Calculated properties

r2SCAN+rVV10 gives the reaction Ru(tmm)(CO)3 → C7H5O3Ru* + H* (by C-H scission, on the surface's metal atoms; Ru(tmm)(CO)3 = tricarbonyl(trimethylenemethane)ruthenium) at a full inhibitor layer of (dimethylamino)trimethylsilane (bound by SiMe3(NMe2) → SiC3H9* + C2H6N*; 1.1 per nm²) on Ru(0001) with O adatoms occupying 25% of the hcp hollow sites in a (2×2) array (1.76 nm² cell) (remark: the inhibitors move aside, over an unknown barrier) a QTAIM charge of the reacting Ru atom at the transition state of 0.36 e, a QTAIM charge of the reacting C atom at the transition state of -0.31 e and a QTAIM charge of the reacting H atom at the transition state of -0.06 e.